{"formula": "gaseous NbCl4(SMe)", "case": "name: tetrachloro(methanethiolato)niobium", "xc": "G0W0@ωB97X-D3(BJ)//ωB97X-D3(BJ)", "remark": "not checked against measurements", "IE of occupied level 1, numbered from the top with degenerate levels merged [eV]": 10.0, "IE of occupied level 2, numbered from the top with degenerate levels merged [eV]": 10.7, "IE of occupied level 3, numbered from the top with degenerate levels merged [eV]": 11.3, "IE of occupied level 4, numbered from the top with degenerate levels merged [eV]": 11.6, "IE of occupied level 5, numbered from the top with degenerate levels merged [eV]": 12.3, "IE of occupied level 6, numbered from the top with degenerate levels merged [eV]": 12.5}
{"formula": "the intermediate in the aqueous cleavage of the Ti-N bond of TiF3-NHTi(OH)3 (a cluster model of the oxidised surface of a nitride of Ti) by F⁻", "case": "3 further explicit waters, etchant at 1 mol/L, a path on which the metal first binds the new group; at this point: with the bond whole and a new group other than water on the metal", "xc": "ωB97M-V/SMD//B3LYP-D4", "Ti(central)–N(leaving) Wiberg index": 0.51, "IAO charge on the central Ti atom [e]": 1.64, "partial charge on the leaving nitrogen from intrinsic atomic orbital analysis [e]": -0.96, "Ti-O Wiberg bond order (new bond)": 0.35}
{"formula": "hydroxylated monoclinic HfO2(001), with 7.6 bridging OH per nm², after adding 7.6 HF per nm²", "case": "one impact of a neutral 25 eV Ar atom, incident along the normal, aimed at a point 0.1 Å from the highest Hf atom, on a line that passes 0.70 Å from F at the top and 1.99 Å from H at the top, slab at 0 K, at the moment of the greatest force on the projectile", "xc": "RPBE on r2SCAN geometries", "remark": "not checked against measurements; one trajectory, not a mean", "E_pot − E_pot(slab at rest, projectile at ∞) [eV]": 7.97}
{"formula": "Nb", "sg": "Im-3m", "case": "vacancy-mediated Rh diffusion, on Nb's site, paired with a vacancy of Nb", "xc": "PBEsol on r2SCAN geometries", "remark": "not checked against measurements", "migration energy for three-dimensional diffusion [eV]": 1.62, "maximum saddle-point energy of the dopant-moving jumps, with the lowest dopant–vacancy pair as zero [eV]": 1.62, "impurity–vacancy binding energy (positive if attractive) [eV]": 0.23}